crystal	system	theory	remark	activation energy of the reaction from the adsorbed state, from the local Arrhenius slope at 250 °C [eV]	log10 of the prefactor of the reaction from the adsorbed state in s⁻¹ at 250 °C	log10 of the forward rate constant from the adsorbed state (s⁻¹) at 250 °C	log10 kr (reverse reaction, kr in s⁻¹) at 250 °C	log10 of the reaction probability at 250 °C
a-SiO₂ (4.1 OH/nm²)	reaction C5H9O2* + H2 → tBuCOOH + H* at a full inhibitor layer of pivalic acid (bound by tBuCOOH + OH* → C5H9O2* + H2O; 2.8 per nm²), 1.45 nm² cell, gas at 10 Pa	transition-state theory on r2SCAN+rVV10	this method missed its lab check on layers' densities and losses; one patch of a glass that a learned potential made; the slab has a lower form	1.88	9.8	-8.2	2.1	-20.8